formula, space group, functional, heat of formation [eV/atom]
SrZrN2, P63/mmc, r²SCAN+rVV10, -1.6
Ag5PSe4Cl2, Amm2, r²SCAN+rVV10, -0.3
LaIrSiH, "P4/nmm, #129", r²SCAN, -1.0
Sr2Pt, "Pnma, #62", r²SCAN, -0.7
ScCoB2, "Pnma, #62", r²SCAN, -0.7
MoRu, "Pmma, #51", r²SCAN, 0.1
MgPdSe, "F-43m, #216", r²SCAN+rVV10, -0.7
ZrSe2, Fd-3m, r²SCAN, -1.6
Pr2Hf2O7, Fd-3m, r²SCAN, -3.8
Na4Si5O12, Ima2, r²SCAN+rVV10, -2.8
RbZn4P3, P4/mmm, HSE, -0.4
CdZnCl4, "I-4, #82", r²SCAN, -1.3